Computed values

[one-shot HSE06 on r2SCAN+rVV10 orbitals and geometries] unsupported 6-cation-layer ZrO2 (001) slab cleaved from the tetragonal P42/nmc phase, indexed with a = 3.6 Å, b = 3.6 Å, c = 5.2 Å, (1×2) surface cell, unpassivated (remark: this method missed its lab check; the k-mesh can miss a band edge): ionisation energy I from bulk Ev (mean of top and bottom faces) = 8.84 eV
[one-shot HSE06 on r2SCAN+rVV10 orbitals and geometries] substrate-free HfO2 film with a thickness of 8 cation layers, cut parallel to the (011) plane of the polar Pca21 crystal, polar axis c, in-plane lattice relaxed, with areas as cut, with 1 × (OH⁻ added on the positive face and H⁺ added on the negative face) per 37 Å² cell (remark: this method missed its lab check; sensitive to the arrangement of H; the k-mesh can miss a band edge): bulk-based ionization potential (IP) of the positive polar face = 8.14 eV, ionisation potential from the bulk valence band maximum at the negatively polarised face = 7.12 eV
[r2SCAN+rVV10] a free-standing (010) film of 6 cation layers cut from monoclinic (P21/c) Hf0.5Zr0.5O2, Hf and Zr in alternate planes, with 1 × (O replaced by 2 F) on each face per 27 Å² cell (remark: not checked against measurements; the k-mesh can miss a band edge): IE (higher-E_vac face) = 8.36 eV, surface ionization potential on the side where the vacuum level lies lower = 8.09 eV, χ (face with higher E_vac) = 3.86 eV, electron affinity of the surface with the lower vacuum level = 3.59 eV, calculated band gap (counting any surface states) = 4.50 eV